When MnS2 (Fd-3m) (spins ferromagnetic) is calculated with GGA-PBEsol, the electronic density of states near the Fermi level (within about 0.4 eV) is 0.407 states/eV per atom, the spin polarization near the Fermi level is -10.06 % and the highest spin magnetic moment among all atomic sites is 2.725 μ_B. In experiments on MnS2 (Pa-3), the ordered moment is 5 μB (for Mn, 4.2 K).
We ran GGA-PBEsol on Al₄PAs₃ (Amm2) and found that its lowest optical-branch frequency at the BZ center (negative for an imaginary mode) is 70.67 cm^-1.
When VTaO₅ (Pm) (under an applied pressure of 12 GPa) is calculated with rSCAN, the calculated lowest direct bandgap is 1.788 eV.
We ran SCAN on a sheet of HfZrS4 and found that its conduction band minimum below the vacuum level is 5.27 eV.
When W₂As₃ (C2/m) is calculated with SevenNet-l3i5 (machine-learned potential), the heat of formation is -0.11 eV/atom.
When HfNiSi (F-43m) (-3% biaxial strain in the (001) plane) is calculated with GW (G₀W₀@PBE), the calculated energy band gap is 1.23 eV.
We ran r2SCAN meta-GGA on TaCr (Cmmm) and found that its electronic density of states near the Fermi level (within about 0.2 eV) is 0.817 states/eV per atom and its average vF is 5.355 10⁵ m/s.
When TiO2(B) (C2/m) (+3.6% uniaxial strain along [001]) is calculated with GFN1-xTB (tight binding) (remark: doubtful), the mh* (harmonic average over directions) is 3.446 m0. When unstrained TiO2 (anatase, I41/amd) is measured, the hole mass is 0.8 m_e.
We ran HSE06@PBE on CdZnBe₂O₄ (Pm) (uniaxially strained by -1.5% along [100]) and found that its calculated lowest direct bandgap is 3.091 eV.
We ran MACE-MPA-0 (machine-learned potential) on PtAl₃ (Pm3̄m) and found that its K0 is 140 GPa.
When SnSi₄C₅ (R3m) is calculated with PET-MAD-S 1.6 (machine-learned potential), the heat of formation is 0.00 eV/atom.
When M'-YTaO4 (P2/c) is calculated with GGA-PBE, the mh* (harmonic average over directions) is 2.078 m0.
We ran SevenNet-0 (machine-learned potential) on Ag₂Ba₂PAs (P6̄m2) and found that its heat of formation is -0.80 eV/atom.
When GeSi₇ (P4̄3m) is calculated with PET-OMAD-S (machine-learned potential), the heat of formation is 0.00 eV/atom.
We ran PBE+D3(BJ) on SnZrSe₄ (P3̄m1) and found that its average volume per atom is 25.0 Å3/atom.
When LaPbAlTiO6 (P4/nmm) is calculated with GGA-PBEsol, the average volume per atom is 11.4 Å3/atom.